DFT results

tetragonal CsMnP (P4/nmm, no. 129), double counting: following, kelvin: 600; PBEsol+DMFT at 600 K; magnetic-ion character at the poorer band edge in DMFT, set to 0 if gapless or if a wide band determines the gap: 12 %
orthorhombic IF7 (iodine(VII) fluoride) (Aea2, no. 41); diffusion Monte Carlo on cohesion (with LDA's fixed nodes, against r²SCAN+rVV10); diffusion Monte Carlo correction to the cohesive energy: -0.19 eV atom⁻¹
trigonal NaLuS2 (sodium lutetium sulfide) (P-3m1, no. 164); r²SCAN; ρ_calc: 4.95 g/cm³; energy relative to competing phases: 46 meV per atom; cohesion energy: 4.89 eV atom⁻¹
orthorhombic ScCmO3 (Pnma, no. 62); HSE; calculated bandgap energy: 5.7 eV
ScCrH4 (P4/mmm), no spin; r²SCAN; V/N: 7 Å^3/atom
wurtzite-stannite Cu2CdGeS4 (Pmn21); r²SCAN; ρ_calc: 4.62 g/cm³; energy relative to competing phases: -4 meV per atom; cohesion energy: 3.59 eV atom⁻¹ [measured: density = 4.6 g/cm³ (orthorhombic, from X-ray cell)]
rhombohedral CsLi2Mg2Sn2 (R-3m, no. 166); r²SCAN; V/N: 30 Å^3/atom
monoclinic (H3O)2Ca(SO4)2 (C2, no. 5); r²SCAN+rVV10; net spin moment: 0.0 μB per atom
rhombohedral BiSbTe3 (R3m, no. 160); r²SCAN+rVV10; V/N: 34 Å^3/atom
orthorhombic KPt5Si3 (Cmcm, no. 63); r²SCAN; V/N: 18 Å^3/atom
orthorhombic GeS2 (germanium disulphide) (Fdd2, no. 43); HSEsol; net spin moment: 0.0 μB per atom
tetragonal Ir2MnAl (P4/mmm, no. 123); r²SCAN (remark: the magnetic order is undecided); net spin moment: 0.0 μB per atom
monoclinic TlAl3Te6 (Pm, no. 6); r²SCAN; V/N: 46 Å^3/atom
monoclinic MnScF6 (C2/c, no. 15); a test of r²SCAN+U's magnetic order (no splitting calculated); mean altermagnetic spin-splitting energy calculated with the HSE06 hybrid functional: 0.000 eV
orthorhombic SiNH (Iba2, no. 45); evGW0; calculated bandgap energy: 7.9 eV
PbTaO4 (P63/mmc); r²SCAN+rVV10; E_f: -2.1 eV atom⁻¹
monoclinic VO2F (vanadium dioxide fluoride) (P21/c, no. 14); r²SCAN+rVV10; V/N: 12 Å^3/atom
monoclinic Li2RuO4 (Pc, no. 7), transition: Néel; r²SCAN fit to orders; mean-field T_N from exchange constants fitted to magnetic orderings: 25 K; Curie–Weiss temperature ΘCW from exchange parameters fitted to magnetic orderings: -12 K; spin-wave bandwidth (total-energy mapping method): 9 meV; spin-wave velocity vsw from exchange constants fitted to different magnetic orders: 3.1 km/s
CaBiF6 (R-3); r²SCAN; ρ_calc: 4.25 g/cm³; cohesion energy: 4.12 eV atom⁻¹
rhombohedral LuAlCl6 (R3, no. 146), start: r²SCAN; GW (G0W0@r²SCAN); calculated bandgap energy: 7.9 eV
BaCrSi2O6 (I4/mmm); r²SCAN+U; E_f: -3.0 eV atom⁻¹
Li8SnSi (P4/m); GGA-PBEsol; ρ_calc: 2.05 g/cm³; density of states at the Fermi energy: 0.13 per eV per atom
monoclinic Mg3Zr2Cl2F12 (C2/m, no. 12); HSE; calculated bandgap energy: 5.8 eV
monoclinic KNH2 (potassamide) (P21/m, no. 11); evGW0; calculated bandgap energy: 5.4 eV